1. film of RuSi (100) (P2_13) on Ge (111) (Fd-3m): r²SCAN+rVV10 interfacial work of separation 2.45 J m⁻², shortest interatomic distance across the interface 2.39 Å, interface dipole potential 0.355 eV